{"formula": "[Ca(C₆H₄O₂)(OH)(H₂O)₅]− in water", "case": "distorted dodecahedral, singlet, ligand bound by 2 phenolic O; ligand, in any protonation state: catecholate", "xc": "ωB97M-V/SMD//B3LYP-D4 with no outer waters", "highest occupied orbital eigenvalue εH [eV]": -6.977, "E_LUMO (possibly a diffuse state) [eV]": 0.615, "solvation energy ΔE_solv in implicit solvent [kJ mol⁻¹]": -297.8, "electric dipole moment with respect to the center of mass [D]": 7.40}
{"formula": "alpha-Ga₂O₃", "sg": "R-3c, #167", "case": "Ir substituting for Ga (IrGa)", "xc": "DD-RSH-CAM", "nearest-neighbour distance dNN of Ir (neighbour: O), charge +4 [Å]": 1.82, "displacement of Ir from the lattice site in charge state +4 [Å]": 0.21, "nearest-neighbour distance dNN of Ir (neighbour: O), charge +3 [Å]": 1.85, "displacement of Ir from the lattice site in charge state +3 [Å]": 0.14, "nearest-neighbour distance dNN of Ir (neighbour: O), charge +2 [Å]": 1.85, "displacement of Ir from the lattice site in charge state +2 [Å]": 0.15}
{"formula": "hexagonal Ta₅N₆", "sg": "P6₃/mcm, #193", "case": "Ge substituting for N (GeN)", "xc": "r2SCAN meta-GGA", "net Bader charge of germanium [e]": -0.64, "magnetic moment on the Ge atom [μ_B]": 0, "relaxation volume ΔV_rel [Å^3]": 9.7, "shortest Ge-Ta interatomic distance [Å]": 2.39, "shortest Ge-N interatomic distance [Å]": 2.60}
{"formula": "the gas-phase dissociation Ga(OH)(Me-amd)2 → Ga(OH)(Me-amd) + Me-amd", "case": "Me-amd: N,N'-dimethylacetamidinato", "xc": "PBE0-D3(BJ)//ωB97X-D3(BJ)", "remark": "not checked against measurements", "bond dissociation energy D_0 [eV]": 3.57}
{"formula": "CH₃NHCH₂ on the Co/Si-terminated (110) surface of CoSi₂", "xc": "optB88-vdW//rev-vdW-DF2", "remark": "the same calculation in rev-vdW-DF2 missed its lab check", "reaction energy to form it from the gases CH₄, NH₃ and H₂ [eV]": 0.76}
{"formula": "monoclinic HfO2", "sg": "P21/c", "case": "Br on O's site, charge -1, on the O site with 3 Hf at 2.04 to 2.14 Å, atom: Hf with 6 O at 2.12 to 2.32 Å and 1 Br at 2.49 Å, 2.5 Å from the defect", "xc": "PBEsol ΔSCF on r2SCAN geometries", "remark": "such values missed their lab check, which had only other elements; the frozen core may make Hf's shifts 10 to 20% too large; less sure, as charge may have moved towards the hole", "binding-energy shift of the Hf 4f photoemission peak from its position in the defect-free material [eV]": -1.76}
{"formula": "zincblende ZnS", "sg": "F-43m, #216", "case": "Sc substituting for Zn (ScZn), optimal growth conditions for doping, Sc at -2.56 eV and Zn at 0 eV on a chemical-potential scale where the pure elements are 0", "xc": "r2SCAN with HSE06 band edges + a polaron self-interaction correction", "remark": "not checked against measurements", "E_f(q = 0, EF = E_VBM) [eV]": 1.68}
{"formula": "amorphous indium-gallium oxide (2:1 In:Ga)", "case": "O atom (bonded to 1 In and 2 Ga; 2.73 Å from the defect) at an O vacancy with one H 4.4 Å away (charge +1; as H on metal; the missing O was bonded to 1 In and 2 Ga; the metals nearest to the vacant site are Ga at 2.1 Å, Ga at 2.5 Å, In at 2.7 Å, In at 3.1 Å and Ga at 3.2 Å)", "xc": "HSE06 on r2SCAN geometries", "remark": "such values missed their lab check; a learned potential made the glass", "nuclear quadrupole coupling constant C_Q of ¹⁷O [MHz]": 4.75}
{"formula": "amorphous gallium-zinc oxide (1:2 Ga:Zn)", "case": "Ga atom (bonded to 4 O; 1.92 Å from the defect) at an O vacancy (charge +2; the missing O was bonded to 1 Ga and 2 Zn; nearest metals Zn at 1.8 Å, Ga at 1.9 Å, Zn at 2.2 Å, Ga at 3.1 Å and Zn at 3.4 Å)", "xc": "r2SCAN meta-GGA", "remark": "such values missed their lab check; a learned potential made the glass; includes a lasting rearrangement of the glass", "⁷¹Ga quadrupolar coupling constant C_Q [MHz]": -29.7, "EFG tensor asymmetry": 0.66}
{"formula": "hydroxylated w-ZnO(0001) with a bridging OH coverage of 5.6 nm⁻²", "case": "C atom (in C3H7O; bonded to H, O and 2 C) of reacted iPrOH (split into C3H7O (on Zn) and H (on O)), surface coverage 0.92 nm⁻²", "xc": "HSE06 ΔSCF on r2SCAN+rVV10 geometries", "remark": "not checked against measurements; the slab has an unscreened polarization field; other products may be lower", "shift in C 1s binding energy relative to the C with H, O and 2 C neighbours in gaseous iPrOH [eV]": -2.69}
{"formula": "ZrCl₄ adsorbate on a clean RuO₂(110) substrate", "case": "associative (non-dissociative) adsorption at 0.85 nm⁻²", "xc": "r2SCAN+rVV10", "remark": "partly dissociated, with a bond stretched by over 18%; the slab's magnetism is unchecked; the slab's magnetism is probably much exaggerated", "distortion energy of the surface on adsorption [eV]": 0.92, "adsorbate distortion energy [eV]": 3.70, "ΔE_int of the deformed adsorbate and slab [eV]": -8.02, "nonlocal correlation contribution to the adsorption energy (dispersion) [eV]": -0.71, "adsorption ΔZPE [eV]": 0.03, "maximum adsorbate vibrational wavenumber (harmonic approximation) [1/cm]": 386}
{"formula": "orthorhombic ZrSi₂", "sg": "Cmcm, #63", "case": "Y diffusion via vacancies, Zr-site substitution with a V_Zr partner, c < a < b setting", "xc": "optB86b-vdW on r2SCAN geometries", "remark": "the same calculation in r2SCAN missed its lab check", "activation energy of diffusion at a fixed vacancy concentration [eV]": 5.17}